Calculated properties

At the r²SCAN level, the (110) HfTiMoCo surface (F4̄3m) (6.6 Å thin film) shows a calculated bandgap of 0.00 eV.
According to r²SCAN, the (101̄0) InSbSe₂ surface (R3̄m) (12.0 Å thin film) has an ionization potential of 4.65 eV.
According to BEEF-vdW, the (110) Sc₄ZrRh surface (C2/m) (12.6 Å thin film) has an electronic DOS in a window of about ±0.2 eV centered on the Fermi energy of 1.182 states/eV per atom.
According to vdW-DF3-opt1, the (101̄0) Ti₃N surface (R3̄c) (7.3 Å thin film) has an electronic DOS in a window of about ±0.2 eV centered on the Fermi energy of 0.994 states/eV per atom.
At the r²SCAN level, Zn substituting for Au (6-fold site) in LaAu₅ (P6/mmm) (6.67% Zn-doped) shows an electronic DOS in a window of about ±0.4 eV centered on the Fermi energy of 0.548 states/eV per atom.
According to r²SCAN, neutral Se on the P site in Y₈GaP₃Se₄ (R3̄m) (32-atom cell, μi = μi(pure element)) has a defect formation enthalpy ΔHf of -0.26 eV.
At the r²SCAN level, a neutral Sn interstitial in ordered Sn₀.₂₅Si₀.₇₅ (P4̄m2) (supercell size: 32 atoms, chemical potential limit: Si-rich) shows a defect formation enthalpy ΔHf of 3.56 eV.
According to r²SCAN, the (100) Ti₃C surface (Immm) (9.1 Å thin film) has a vacuum work function of 3.13 eV.
According to r2SCAN+rVV10, the (110) ZrCoNiZn surface (F4̄3m) (8.5 Å thin film) has a calculated bandgap of 0.00 eV.
According to HISS+SOC, the (101) TaNi₄Al₅ surface (P4/mmm) (11.2 Å thin film) has an electronic DOS in a window of about ±0.2 eV centered on the Fermi energy of 0.295 states/eV per atom.
At the SOGGA11 level, K substituting for Cs in CsMg2Zn2As3 (P-4m2) (1 in 4) shows a substitution energy E_sub of 0.04 eV.
At the HSE level, ZrCu3 (P63/mmc) shows an electronic DOS in a window of about ±0.2 eV centered on the Fermi energy of 0.604 states/eV per atom.
According to OFR2, TiHfZr₇ (P6̄m2) has an electronic DOS in a window of about ±0.4 eV centered on the Fermi energy of 1.007 states/eV per atom and a formation energy referenced to the P6/mmm phases of TiZr₈ and TiHf₈ of -15.56 meV atom⁻¹.
According to DFT-LDA, a neutral Al interstitial in Mg₃Al₂Se₆ (R3) (33-atom simulation cell) (remark: doubtful) has a net μ_spin per cell of 0.333 Bohr magnetons and a largest atomic spin magnetic moment of 0.156 Bohr magnetons.
According to BEEF-vdW, Te substituting for Sb in Fr₃K₂AgSb₂ (R3̄m) (1-in-8 replacement) has a calculated largest eigenvalue gap in the neighborhood of the Fermi level of 0.605 eV and a calculated electronic gap between occupied and empty levels of 0.000 eV.
At the r²SCAN level, stannite Ag₂CdSnS₄ shows a unit-cell edge length a of 5.740 Å and a lattice parameter c of 11.94 Å.
According to HSE, the (110) surface of Zr5Ru (P4/mmm) (4.6 Å film) (remark: doubtful: it includes the strain energy of another functional's geometry) has a surface energy per unit area of 1.52 J/m².
At the r2SCAN+SOC level, the (100) LaAuZn₂Ge surface (I4mm) (4.2 Å thin film) shows an electronic DOS in a window of about ±0.2 eV centered on the Fermi energy of 0.696 states/eV per atom.
According to HSE, K₂AlH₅ (P4/mmm) has a calculated largest eigenvalue gap in the neighborhood of the Fermi level of 3.294 eV and a calculated electronic gap between occupied and empty levels of 3.294 eV.
According to r2SCAN+rVV10, Co substituting for Sb in rhombohedral Sb₂Te₃ (R3̄m) (1-in-14 replacement) has a unit-cell edge length a of 4.245 Å, a lattice parameter c of 30.82 Å, an average distance from the dopant site to its 6 nearest neighbors of 2.652 Å and a ΔV_atom/V_atom of -2.197 %.
At the rev-vdW-DF2 level, a neutral H interstitial in SrRhF6 (R-3m) (24-atom cell, from the pure elements) (remark: doubtful: it includes the strain energy of another functional's geometry) shows a defect formation enthalpy ΔHf of -0.33 eV.
According to r²SCAN, the (001) Mn₂Fe₂Co₃ surface (I4/mmm) (9.9 Å thin film) has a net spin moment of 2.75 μ_B/atom.
According to GGA-PBEsol, a neutral O monovacancy (4-fold site) in NaUO₄ (R3̄m) (24-atom simulation cell) (remark: doubtful) has an electronic DOS in a window of about ±0.4 eV centered on the Fermi energy of 0.581 states/eV per atom and a spin polarisation in the vicinity of the Fermi level of -27.67 %.
According to r²SCAN, SrNiSi₂ (R3m) has a unit-cell edge length a of 3.913 Å and a lattice parameter c of 17.45 Å.
At the HSE level, the (001) CdSnGe₂O₆ surface (C2/c) (10.5 Å thin film) shows a calculated direct gap Eg,dir of 2.697 eV.
According to MACE-MPA-0 (machine-learned potential), ordered Mg₀.₂Hg₀.₈O (I4/m) has an elastic modulus C44 of 32.52 GPa, a Γ-point frequency of the computational cell's topmost phonon branch of 397.3 cm^-1, a polycrystalline Poisson's ratio ν (Hill average) of 0.359, a longitudinal wave velocity of the polycrystalline aggregate of 2.957 km s⁻¹, a vt (polycrystal) of 1.385 km s⁻¹ and a Debye temperature derived from elastic moduli of 189.8 K.
According to DFT-LDA, the (112̄0) Na₂SrO₂ surface (P3̄m1) (5.6 Å thin film) (remark: doubtful: it includes the strain energy of another functional's geometry) has a surface energy per unit area of 1.15 J/m².
At the r²SCAN level, Zr substituting for Al in γ-TiAl (1-in-16 replacement) shows an electronic DOS in a window of about ±0.4 eV centered on the Fermi energy of 0.845 states/eV per atom.
According to r²SCAN, Ca₂Au₄Zn₃Ga (C222) has an electronic DOS in a window of about ±0.4 eV centered on the Fermi energy of 0.405 states/eV per atom.
At the BEEF-vdW level, Zr₅TiN (Cm) shows an electronic DOS in a window of about ±0.4 eV centered on the Fermi energy of 1.010 states/eV per atom and a formation energy referenced to the P3̄1m phases of Zr₆N and Ti₆N of 26.19 meV atom⁻¹.
At the GGA-PBEsol level, ZnAlAsS (R3m) shows a directionally averaged hole effective mass (harmonic mean) of 0.268 m₀, an isotropic shear modulus μ (Hill approximation) of 36.88 GPa, a modulus of elasticity (Hill average) of 94.58 GPa, an elastic modulus C11 of 128.7 GPa and an elastic modulus C12 of 46.94 GPa.
At the HSE level, a neutral Sb monovacancy (next to 3 Al and 1 Ga) in Ga₅Al₂As₅Sb₂ (Cm) (42-atom simulation cell) shows a calculated electronic gap between occupied and empty levels of 0.000 eV.